Simulation summary

When a selenium atom occupying an oxygen lattice site in SbFeO2F2 (space group C2/c, no. 15) (1 out of 12) is calculated with optPBE-vdW, the total magnetization of the cell is 0.001 μ_B and the largest local magnetic moment (spin contribution) is 3.970 μ_B.